Calculated properties

KLi2LaCl6 [P312] | r2SCAN+rVV10 | atomic volume: 26.1 Å³/atom
La2IrI [No. 164] | r2SCAN+rVV10 | mass per unit volume: 7.75 g/cc | decomposition energy (negative if stable): 63 meV atom⁻¹ | cohesive energy E$_{c}$: 5.55 eV per atom | DOS at the Fermi level: 0.48 per eV per atom
VFeP [Pnma] | r2SCAN | magnetic moment per atom: 0.00 μB per atom
Na2SrHgSb2 [Pmn21] | r2SCAN+rVV10 | calculated E$_{g}$: 0.35 eV
Rb$_{2}$ZrSF$_{4}$ [Immm] | HSE06 | calculated E$_{g}$: 4.40 eV
CsPb$_{2}$ClF$_{4}$ [P4mm] | r2SCAN+rVV10 | atomic volume: 21.4 Å³/atom
Ta2BSe2 [P-3m1] | PBE | atomic volume: 19.8 Å³/atom
Cu2ZnHfTe4 [P-42m] | PBE | atomic volume: 28.8 Å³/atom
MgBe$_{2}$As$_{2}$ [P$\bar{3}$m1] | r2SCAN with independent particles and HSE06's gap, where absorption reaches 1 per μm (remark: by direct transitions alone, 2.41 eV above the indirect gap) | photon energy at which the absorption coefficient reaches 1 μm⁻¹: 3.37 eV
La$_{5}$ZrIn$_{2}$ [P4/mmm] | r2SCAN+rVV10 | atomic volume: 30.1 Å³/atom
FeRhIr$_{4}$ [P4/mmm] | r2SCAN | max. atomic moment: 3.01 μ_B | magnetisation μ$_{0M}$: 0.00 T | magnitude of the spin polarisation of the Fermi-level density of states: 0.0 % | energy by which FM order is favored over the best competing order: -107 meV per magnetic atom
Cs$_{2}$VOF$_{5}$ [I4mm], gap: HSE06, wavelength: 247, thickness: 500 | an independent-particle absorption spectrum (r2SCAN, shifted to HSE06's gap) | calculated blueshift of the optical absorption onset from the electronic band gap: 0.93 eV | polarization anisotropy of the absorption onset: 0.03 eV | linear absorption coefficient at a wavelength of 247 nm: 0.16 per μm | theoretical maximum solar cell efficiency for a film 500 nm thick: 0.0 % | Abbe number V$_{d}$: 38.4
cubic scandium oxide | r2SCAN | ΔH$_{f}$: -3.86 eV per atom [experiment: formation enthalpy -455.4 kcal/mol (298 K)]
Au2Al [Pnma] | r2SCAN | mass per unit volume: 14.14 g/cc | cohesive energy E$_{c}$: 3.80 eV per atom | DOS at the Fermi level: 0.20 per eV per atom
Sr2IrH6 [Fm-3m] | r2SCAN | r2SCAN plasma frequency: 2.89 eV | electrical resistivity of a square nanowire 8 nm wide at 300 K (r2SCAN): 49.2 μΩ-cm | Ziman resistivity ρ$_{e}$-ph at T = 77 K (r²SCAN): 3.61 μΩ-cm | temperature coefficient of the phonon-limited resistivity at 300 K in r2SCAN: 0.42 % per K | r2SCAN Drude scattering time τ at 300 K: 27.4 fs | r2SCAN electrical resistivity anisotropy ratio (max/min): 1
ThNF [P4/nmm] | r2SCAN+rVV10 | magnetic moment per atom: 0.00 μB per atom